Simulation summary

Mg-Ir-Au compound Mg<sub>4</sub>IrAu<sub>2</sub> (R-3m) by r²SCAN -> unscreened plasma energy of free electrons 5.34 eV, least unscreened plasma energy over polarisations 4.77 eV, lowest plasmon 10.69 eV, plasmonic quality −ε1/ε2 at 633 nm 0.11, sunlight absorbed by an opaque piece 37 %, daylight through a 10 nm film 20 %
ordered Hf<sub>1.5</sub>Zr<sub>2.5</sub>N (Ibam) by r²SCAN -> states at the Fermi level 0.83 per eV per atom